First-principles data

HSEsol run on CsTlSnBr6 (space group F-43m) finished: volume = 33.1 Å³/atom
hybrid DFT (HSE06) run on monoclinic LiAg₃VO₄ (space group #12) finished: calculated band gap = 1.94 eV
hybrid DFT (HSE06) run on monoclinic ThClF₃ (space group #12) finished: magnetic moment = 0.00 μB/atom
r²SCAN+rVV10 run on triclinic MnScSb₂O₆ (space group #1) finished: formation energy = -2.18 eV/atom
DFT (r2SCAN) run on wolframite InTaO₄ finished: static dielectric constant = 17.0
DFT (r2SCAN) run on orthorhombic MnAs₈Te (space group #36) finished: formation energy = -0.09 eV/atom
DFT (PBE) run on orthorhombic ScVIr₅B₃ (space group #65) finished: formation energy = -0.53 eV/atom
DFT (r2SCAN) run on tetragonal CoPdP (space group #129) finished: bulk modulus = 198 GPa
derived from the RPA on formation and cohesion (on PBEsol's orbitals) run on TlNb6S8 (space group P-6) finished: formation energy per S atom by the RPA = -2.25 eV
r²SCAN+rVV10 run on rhombohedral TlLuOS (space group #166) finished: volume = 20.3 Å³/atom
DFT (r2SCAN) run on tetragonal Ti₂Tc (space group #123) finished: volume = 15.7 Å³/atom
DFT (r2SCAN) run on monoclinic CuClF (space group #4) finished: volume = 17.1 Å³/atom
hybrid DFT (HSE06) run on double perovskite Sr₂CuWO₆ finished: formation energy = -2.32 eV/atom
r²SCAN+U run on monoclinic NiTeO₃·H₂O (space group #4) finished: magnetic moment = 0.00 μB/atom
DFT (r2SCAN) run on BaZnPF (space group P4/nmm) finished: calculated band gap = 0.73 eV
r²SCAN+rVV10 run on Ga2Al2Te3Se (space group P3m1) finished: calculated band gap = 1.11 eV